1. reaction HCOOH* + O* → HCOO* + OH* on Ru(0001) precovered with 9.8 O per nm², periodic surface cell of 1.02 square nanometres: r2SCAN+rVV10//rev-vdW-DF2 (remark: the same calculation in rev-vdW-DF2 missed its lab check on clean surfaces' barriers; the saddle is mainly another motion than the bond's breaking) ETS − E(separately adsorbed products) 0.84 eV, coverage-induced shift of the transition-state energy from its clean-surface value, both relative to the gas phase 0.55 eV